Simulation summary

monoclinic β-Ga2O3 (C2/m) with 4.17% of the Ga atoms replaced by Re (1.6×10²¹ cm⁻³), periodic array of neutral dopants, site beside 6 O, at the undoped r2SCAN lattice, site symmetry m, no spin-orbit coupling by LAK on r2SCAN geometries (remark: not checked against measurements; dopant states pin the Fermi level, so the carrier count is an estimate) -> mean energy of the second-lowest minority-spin Re d level in the conduction band (above the valence band edge) 5.36 eV, bottom of the second-lowest minority-spin Re d level in the conduction band (above the valence band edge) 5.17 eV, top of the second-lowest minority-spin Re d level in the conduction band (above the valence band edge) 5.56 eV, filling of the second-lowest minority-spin Re d level in the conduction band 0.0 %, share on Re of the second-lowest minority-spin Re d level in the conduction band 73 %